compound; space group; functional; density of electronic states g(E) within roughly 0.2 eV on either side of the Fermi level [states/eV per atom]
Cu3As; P6322; LDA (VWN); 0.437